crystal; space group; functional; result
Sr2CaAg6; P6/mmm; r2SCAN meta-GGA; "interband imaginary permittivity ε″ at 0.5 eV 45; interband imaginary permittivity ε″ at 0.75 eV 11; interband imaginary permittivity ε″ at 1 eV 6.9; interband imaginary permittivity ε″ at 1.25 eV 17; interband imaginary permittivity ε″ at 1.5 eV 19; interband imaginary permittivity ε″ at 2 eV 11"
SmIr2Si2; P4/nmm, no. 129; r2SCAN meta-GGA; "interband imaginary permittivity ε″ at 3 eV 11; interband imaginary permittivity ε″ at 5 eV 9.1"
Sr2AgGa2; C2/m, no. 12; r2SCAN meta-GGA; "interband imaginary permittivity ε″ at 3 eV 5.7; interband imaginary permittivity ε″ at 5 eV 4.8"
BaNi4Bi12; Im-3, no. 204; r2SCAN+rVV10; "interband imaginary permittivity ε″ at 0.5 eV 83; interband imaginary permittivity ε″ at 0.75 eV 45; interband imaginary permittivity ε″ at 1 eV 40; interband imaginary permittivity ε″ at 1.25 eV 46; interband imaginary permittivity ε″ at 1.5 eV 41; interband imaginary permittivity ε″ at 2 eV 23"
Ba2MgZn3Ge4; P-4m2, no. 115; r2SCAN meta-GGA; "interband imaginary permittivity ε″ at 3 eV 19; interband imaginary permittivity ε″ at 5 eV 7.2"
SrAg6Au6; Immm, no. 71; r2SCAN meta-GGA; "interband imaginary permittivity ε″ at 3 eV 5.1; interband imaginary permittivity ε″ at 5 eV 4.7"
LaCu4P3; P4/nmm, no. 129; r2SCAN meta-GGA; "interband imaginary permittivity ε″ at 3 eV 18; interband imaginary permittivity ε″ at 5 eV 7.8"
CsRh2As2; I4/mmm, no. 139; r2SCAN meta-GGA; "interband imaginary permittivity ε″ at 0.5 eV 5.4; interband imaginary permittivity ε″ at 0.75 eV 8.7; interband imaginary permittivity ε″ at 1 eV 8.5; interband imaginary permittivity ε″ at 1.25 eV 8.2; interband imaginary permittivity ε″ at 1.5 eV 6.2; interband imaginary permittivity ε″ at 2 eV 7.3"